DFT results

According to HSE06, CsTe2O6 [Fd-3m] (r2SCAN-optimized geometry) (remark: its Fermi surface is small, so slight doping could change this greatly) has an average Fermi velocity of 7.26 ×10⁵ m/s.
At the LAK level, A15 Nb3Si [Pm-3n] (r2SCAN structure) (remark: the lattice has imaginary phonons at 295 K in one or more functionals) shows an average Fermi velocity of 3.07 ×10⁵ m/s.
At the PBEsol level, Ca5Au2 [C2/c] (r2SCAN-optimized geometry with lattice parameters b < c < a) shows an average Fermi velocity of 3.69 ×10⁵ m/s.
According to PBEsol, Ti3Pd5 [P4/mmm] (r2SCAN-optimized geometry) (remark: the lattice has imaginary phonons at 295 K in one or more functionals) has an average Fermi velocity of 3.85 ×10⁵ m/s.
At the LAK level, RbAu4In6 [P-6m2] (r2SCAN-optimized geometry) shows an average Fermi velocity of 9.49 ×10⁵ m/s.
At the LAK level, Y5Ge3 [P63/mcm] (r2SCAN structure) shows an average Fermi velocity of 2.43 ×10⁵ m/s.
At the PBEsol level, La2Ni5C3 [P4/mbm] (r2SCAN-optimized geometry) shows an average Fermi velocity of 1.90 ×10⁵ m/s.
At the LAK level, W2OsB2 [Pnnm] (at the r2SCAN equilibrium geometry, lattice constants ordered c < a < b) shows an average Fermi velocity of 3.94 ×10⁵ m/s.
According to r2SCAN, La2Pd2In [P4/mbm] (r2SCAN structure) has an average Fermi velocity of 4.43 ×10⁵ m/s.
According to LAK, Al2Ti [Cmmm] (geometry optimized at the r²SCAN level, axis convention a < c < b) has an average Fermi velocity of 5.14 ×10⁵ m/s.
At the r2SCAN+SOC level, Ni13Ga9 [C2/m] (r2SCAN structure, axes b < c < a) shows an average Fermi velocity of 3.30 ×10⁵ m/s.
According to PBEsol, T′-La2PdO4 [I4/mmm] (r2SCAN structure) (remark: it has a gap, or nearly one, in some functional, so may be no metal) has an average Fermi velocity of 3.68 ×10⁵ m/s.
At the r2SCAN+SOC level, LaNi [Cmcm] (geometry optimized at the r²SCAN level, axis convention a < c < b) shows an average Fermi velocity of 4.78 ×10⁵ m/s.
At the LAK level, SrNi4Sn2 [I4/mcm] (r2SCAN structure) shows an average Fermi velocity of 3.49 ×10⁵ m/s.
At the LAK level, L10 AgSbTe2 (r2SCAN-optimized geometry) (remark: without dispersion, so weakly bound layers or chains may lie too far apart; the lattice has imaginary phonons at 295 K in one or more functionals) shows an average Fermi velocity of 8.36 ×10⁵ m/s.
According to r2SCAN, SrAu2 [Imma] (r²SCAN geometry, a < b < c setting) has an average Fermi velocity of 8.90 ×10⁵ m/s.